MACE-MPA-0+D3(BJ) (machine-learned potential) gives a neutral Oᵢ center in Ga₆As₅Sb (P3m1) (36-atom simulation cell, with respect to the elemental phases) a formation energy E_f of -1.41 eV.
r2SCAN predicts that Ta₃Pt (Pm3̄n) has a formation energy per atom of -0.46 eV per atom.
r2SCAN predicts that the (112̄0) face of CaScCu₂Ga₂ (P3̄m1) (thickness t = 4.3 Å) has a workfunction of 3.72 eV.
HSE06 predicts that CaSn₃GeO₉ (C2) has an excess enthalpy over a mechanical mixture of C2 CaGe₄O₉ and C2 CaSn₄O₉ of 63.22 meV/atom.
r2SCAN predicts that MnCoPt₂Ni₂ (P2/m) has a density of states within about 0.2 eV of the Fermi energy of 0.651 states/eV per atom, a spin polarization P close to the Fermi level of -44.46 % and a highest spin magnetic moment among all atomic sites of 3.815 μ_B.
r2SCAN gives a neutral Va_Co center in NbCoAs (Pnma) (24-atom simulation cell, with respect to the elemental phases) a formation energy E_f of -0.01 eV.
r2SCAN predicts that Sr₃Fe₂SnO₉ (P3̄m1) has a C13 of 100.2 GPa, a C33 of 302.2 GPa, a C44 of 93.61 GPa, a highest spin magnetic moment among all atomic sites of 3.366 μ_B, an isotropic Poisson ratio (VRH) of 0.259 and a polycrystalline longitudinal elastic wave velocity vl of 7.105 km s⁻¹.
PBEsol predicts that the (112̄0) face of ordered LaAs₀.₅Sb₀.₅ (P6₃/mmc) (thickness t = 4.4 Å) has an E_vac − E_CBM of 2.81 eV.
r2SCAN gives the (110) face of K₂NiO₂ (I4/mmm) (thickness t = 5.5 Å) a computed band gap Eg of 1.97 eV.
r2SCAN gives a thin film exposing the (101) face of Zr₃Fe₂Au (thickness ≈ 9 Å, indices referred to the ordered cell, Co substituted for the outermost Fe) a magnetic moment of 0.31 Bohr magnetons per atom.
r2SCAN+rVV10 predicts that Sn₄SeS₃C₄N₄F₄ (Pm) has a density of 3.523 g cm⁻³, an average nearest-neighbor distance of 1.690 Å, a cell parameter a of 7.640 Å, a b-axis length of 4.293 Å, a unit-cell edge length c of 11.93 Å and a conventional unit cell angle β of 90.13 degrees.
r2SCAN0 gives MoO₃ (Pnna) a computed widest band gap in the vicinity of the Fermi level of 4.101 eV and a computed HOMO-LUMO gap of 4.101 eV. Experimentally, MoO3 (α) has a band gap of 3.0 eV (approximate, reported values vary from 2.7 to 3.2 eV).
PBEsol gives a Te_Sb center in BaMg₂Sb₂ (C2/c) (substitution level 1/16) a highest spin magnetic moment among all atomic sites of 0.063 μ_B.
HSE06+D3(BJ) gives a Sb_Se center (next to 2 Hf and 1 Ti) in ordered Hf₀.₇₅Ti₀.₂₅S₁.₂₅Se₀.₇₅ (Cm) (substitution level 1/9) a computed widest band gap in the vicinity of the Fermi level of 0.422 eV and a computed HOMO-LUMO gap of 0.000 eV.
r2SCAN gives a neutral In-on-Ti antisite in Ti3Rh2In3 (P-62m) (24-atom cell) an average nearest-neighbor outward relaxation at the defect site of 0.037 Å and a maximum host-atom displacement Δr_max of 0.062 Å.
r2SCAN gives a Pb_Pt center (site 1 of 2) in D0c Pt₃Al (substitution level 1/24) a density of states within about 0.4 eV of the Fermi energy of 0.398 states/eV per atom.